DFT results

According to r2SCAN+rVV10, orthorhombic CsCuNpTe3 (Cmcm, orthorhombic) has a net magnetization of 0.00 Bohr magnetons per atom.